Computed values

crystal & case & functional & remark & peak cross-section of the O K-edge absorption (1st of 4 peaks) [Mb] & peak cross-section of the O K-edge absorption (2nd of 4 peaks) [Mb] & peak cross-section of the O K-edge absorption (3rd of 4 peaks) [Mb] & peak cross-section of the O K-edge absorption (4th of 4 peaks) [Mb] \\
\hline
InGaZnO₄ in the amorphous state & O atom (neighbours Zn at 2.02 Å (which has 3 O), Zn at 2.03 Å (4 O), In at 2.16 Å (6 O), In at 2.17 Å (6 O); 2.52 Å from the defect) at an O vacancy (charge 0; the missing O was bonded to 1 Ga and 2 Zn; nearest metals Ga at 1.5 Å, Zn at 1.5 Å, Zn at 2.2 Å, Ga at 3.2 Å and Ga at 3.6 Å), 1 eV smearing, energy calibration from the experimental ZnO peak position & r²SCAN with half a core hole & not checked against measurements; a learned potential made the glass & 1.09 & 0.91 & 0.91 & 0.54 \\